Crystal, Symmetry, System, Method, Remark, Substitution energy [eV]
RhPtSi, F4̄3m, "Fe replacing Pt (FePt), substituted fraction x = 1/8", LDA, doubtful, 1.7
CuIn₂AsSe₂, I4̄m2, "Sb replacing Se (SbSe), substituted fraction x = 1/10", PBEsol, -, 1.4
Ta5As2P3, P-6m2, "Si substituting for As, 1 in 6", HSE06, -, 1.2
YSc₅InN₇, Cm, "S replacing N (SN) (site 3 of 7), substituted fraction x = 1/28", r2SCAN+D3(BJ)-ATM, doubtful: it includes the strain energy of another functional's geometry, 0.7
CaBiO₂I, Cmcm, "F replacing O (FO), substituted fraction x = 1/12", HSE06, doubtful: it includes the strain energy of another functional's geometry, 0.6
3C-SiC, F-43m, "Mg substituting for Si, 1 in 27", PBEsol+D3(BJ), doubtful: it includes the strain energy of another functional's geometry, 4.5
double perovskite Sr₂IrCuO₆, -, "Cd replacing Cu (CdCu), substituted fraction x = 1/5", PBEsol, not the ground state, -0.4
BaIr2BP, I4mm, "C substituting for B, 1 in 5", TM, doubtful: it includes the strain energy of another functional's geometry, 1.7
Y₆In₂CO, Fm3̄m, "B replacing O (BO), substituted fraction x = 1/4", r2SCAN+D3(BJ)-ATM, -, 6.2
Sr₃Sn₂O₇, Cmcm, "Bi replacing Sr (BiSr) (5-fold site), substituted fraction x = 1/6", HSE06, doubtful: it includes the strain energy of another functional's geometry, 6.6
VMoMnFeAl, R3m, "In substituting for Al, 1 in 7", HSE06, -, 2.2
MnPt₄Pd₃, C2/m, "Fe replacing Pd (FePd) (next to 4 Mn and 8 Pt), substituted fraction x = 1/12", HSE06, doubtful: it includes the strain energy of another functional's geometry, -0.7
MnPd₆Bi, P4/mmm, "Ni replacing Pd (NiPd) (next to 2 Bi, 2 Mn and 8 Pd), substituted fraction x = 1/24", r²SCAN, -, 0.6
Zn₂MnPN₄, Fmm2, "In replacing Zn (InZn), substituted fraction x = 1/8", r²SCAN, -, 0.5
Ga2Se2Te, I41md, "Sb substituting for Te, 1 in 6", r2SCAN+D4, -, 1.3
Sr₂Ga₃, C2/c, "Ge replacing Ga (GeGa) (site 3 of 3), substituted fraction x = 1/18", MACE-MPA-0 (machine-learned potential), -, -0.5
Hf₆RuIn₂, P6̄2m, "Ag replacing In (AgIn), substituted fraction x = 1/6", r2SCAN+SOC, doubtful: it includes the strain energy of another functional's geometry, 1.2
Ca₃NTe, R3̄m, "Br replacing Te (BrTe), substituted fraction x = 1/7", r²SCAN, -, 1.2
B2 IrAl, Pm-3m, "Cr substituting for Al, 1 in 16", SevenNet-0 (machine-learned potential), -, 1.6
YB₂C₂, I4/mcm, "Ta replacing Y (TaY), substituted fraction x = 1/8", PBEsol, -, 3.6
Cs₂BaCd₂Se₄, C2/m, "Sb replacing Se (SbSe) (3-fold site), substituted fraction x = 1/12", AM05, doubtful: it includes the strain energy of another functional's geometry, 2.3
Ca2Pd4SnGe3, P-4m2, "As substituting for Ge (4-fold site), 1 in 12", optB88-vdW, doubtful: it includes the strain energy of another functional's geometry, -0.1
Cu3AsS4, P-43m, "Ge substituting for As, 1 in 4", r²SCAN, -, -1.2
A15 Cr₃Ge, -, "Ga replacing Ge (GaGe), substituted fraction x = 1/8", HSE06, doubtful: it includes the strain energy of another functional's geometry, 0.4
CdSbP, C2, "Sn replacing Sb (SnSb), substituted fraction x = 1/8", HSE06, -, 0.9
CdZn₅SSe₅, P3m1, "Ga replacing Zn (GaZn) (site 1 of 5), substituted fraction x = 1/15", r2SCAN+rVV10, -, 1.6
CsSiTe₃, Cc, "P replacing Si (PSi) (site 1 of 2), substituted fraction x = 1/8", PBEsol, -, 1.1
TiMo₇, P4/mmm, "Nb replacing Mo (NbMo) (site 2 of 4), substituted fraction x = 1/28", HSE06, -, -0.2
CrMnIrSi, F4̄3m, "Ni replacing Si (NiSi), substituted fraction x = 1/8", r²SCAN, -, 0.4
K2RuBr6, Fm-3m, "Cl substituting for Br, 1 in 24", PET-OMat-S (machine-learned potential), -, -0.4
B11 TiAg, P4/nmm, "Cu substituting for Ag, 1 in 16", HSE06, -, 0.1
SrSn₄, C2/c, "Sb replacing Sn (SbSn) (11-fold site), substituted fraction x = 1/24", mBEEF, doubtful: it includes the strain energy of another functional's geometry, -0.1